Computed values

crystal, case, theory, remark, attacked silicon to leaving silicon distance [Å], interatomic distance from the attacked Si center to the Cl of the reacting molecule [Å], d(Cl_molecule–H_transferred) [Å], internuclear distance r from the migrating H to the leaving-group Si [Å]
amorphous Si44O66 cell representing SiOₓ at x = 1.5, "reaction Si-Si + HCl → Si-Cl + H-Si of one molecule with one Si-Si bond, at one 2.31 Å bond picked as typical, with the attacked Si bonded to 1 O and 3 Si, and the leaving Si to 3 O and 1 Si at angles of 105°, 111° and 116° to the bond, with the molecule beside it, before it reacts", r2SCAN+rVV10, the glass is a bond-switching model, 2.30, 4.03, 1.31, 4.28